First-principles data

compound	case	functional	remark	reaction energy (each species adsorbed separately) [eV]
the reaction CHC* → CH* + C* on Ru(0001) precovered with 3.9 O per nm²	1.02 nm² cell	optB88-vdW//rev-vdW-DF2	not checked against measurements	0.27